Computed values

Ba₅CdSb₂ in I4/mcm was studied in r²SCAN+rVV10, where its maximum plasma energy ħω_p equals 1.79 eV and its plasma frequency anisotropy ωp,max/ωp,mid equals 1.6.
Within DFT (r2SCAN), Al₂LaPd₅ in I4/mmm is found to have a highest Γ-point phonon frequency without LO–TO splitting of 324 1/cm, a frequency of the lowest-lying optical mode of 76 1/cm and a vibrational frequency of lanthanum moving in phase with its own copies of 114 1/cm.